Simulation summary

Meep, on r2SCAN+U with the gap of HSE06 run on RhVO4 in I41md, gap: HSE06, wavelength: 450, period: 123, width: 37, height: 185 finished: WGP extinction ratio at 450 nm = 31.8 dB, WGP transmittance at 450 nm = 65 %